According to HISS, substitutional N on an O site near the amorphous HfO2/amorphous In3GaZn2O8 interface (0.5 Å into the amorphous In3GaZn2O8 from interface 1) (remark: one site in one model; a metastable level in HSE06; the same calculation in HSE06 missed its lab check) has a thermodynamic charge-state transition energy (+1/0) measured from the valence band top of amorphous In3GaZn2O8 of 1.70 eV.
According to r2SCAN meta-GGA, O_i point defect near the interface of a-Al2O3 on a-In3GaZn2O8 (2.4 Å into the amorphous In3GaZn2O8 from interface 1, bonded to 2 Ga + 1 O at charge +2, bonded to 2 Ga + 1 Zn at charge -2) (remark: one site in one model; the glass itself may hold the carrier; the defect moves or rebonds away from this site; not converged with the cell's size; its depth differs with its charge; the same calculation in HSE06 missed its lab check) has a thermodynamic charge-state transition energy (0/-2) measured from the valence band top of amorphous In3GaZn2O8 of 0.55 eV.